DFT results

Formula, Case, Method, Remark, Longitudinal surface stress along the 5.18 Å edge of the surface cell (negative if compressive) [N/m], Surface stress perpendicular to the 5.18 Å cell edge (tensile positive) [N/m], Unsigned shear surface stress along the cell's 5.18 Å side [N/m]
a free-standing (-101) film of 8 cation layers cut from monoclinic (P21/c) HfO2, with 3 H2O taken up on each face per 35 Å² cell, r2SCAN+rVV10, not checked against measurements, 1.86, -0.42, 0.29
isolated slab with 5 metal-atom layers built from bulk P42/nmc Hf0.5Zr0.5O2 in the (100) orientation, "Miller indices referred to a 3.6 × 3.6 × 5.2 Å cell, alternating Hf and Zr planes, clean surface", r2SCAN+rVV10, not checked against measurements, -0.11, 7.08, 0.02
Pbcn ZrO2 (100) slab in vacuum (6 cation layers), "hkl in the 5.0 × 5.6 × 5.2 Å cell setting, 1 H2O/29 Å² adsorbed on each face", r2SCAN+rVV10, not checked against measurements; the Pbcn crystal isn't quite a minimum, 1.70, 8.26, 1.76